Computed values

r²SCAN+rVV10 gives NiZrSnS3 (Cmcm) an interband part of Im ε(ω) at a photon energy of 3 eV of 11 and an interband part of Im ε(ω) at a photon energy of 5 eV of 9.3.

r2SCAN predicts that ScIrPtZn (No. 47) has an interband part of Im ε(ω) at a photon energy of 3 eV of 17 and an interband part of Im ε(ω) at a photon energy of 5 eV of 9.2.

r2SCAN predicts that ScMgPt2Ga4 (No. 38) has an interband part of Im ε(ω) at a photon energy of 3 eV of 14 and an interband part of Im ε(ω) at a photon energy of 5 eV of 7.9.

r2SCAN predicts that Ca2Mg5P3N2 (No. 139) has an interband part of Im ε(ω) at a photon energy of 0.5 eV of 18, an interband part of Im ε(ω) at a photon energy of 0.75 eV of 9.5, an interband part of Im ε(ω) at a photon energy of 1 eV of 6.3, an interband part of Im ε(ω) at a photon energy of 1.25 eV of 3.6, an interband part of Im ε(ω) at a photon energy of 1.5 eV of 2.3 and an interband part of Im ε(ω) at a photon energy of 2 eV of 0.51.